DFT results

## a-SiO<sub>2</sub> with OH coverage of 4.1 nm⁻², O atom (bonded to C and Ti, and to Si of the surface) of intact adsorbed Ti(OMe)4, coverage 0.69 per nm²
r2SCAN ΔSCF on r2SCAN+rVV10 geometries results
remark: its lab check passed, but had no case like this; one small patch, and a learned potential made the glass; the surface is metastable, as it has a lower form
O 1s core-level binding energy (CLBE, from the surface's pre-adsorption vacuum level, aligned to one measured peak): 538.45 eV
O 1s chemical shift referenced to the substrate's own O 1s line: 0.24 eV
initial-state O 1s chemical shift referenced to the substrate signal: 0.51 eV
ΔBE_final(O 1s) vs. substrate peak: -0.27 eV